[r2SCAN] coincidence interface of Rh(111) with Al-terminated α-Al2O3(0001), 3:1 lattice match, 30° rotation, strains of -2.2% and -2.2% in Al₂O₃ (remark: an idealized interface): smallest cross-interface Rh-Al distance = 2.54 Å, smallest cross-interface Rh-O distance = 2.46 Å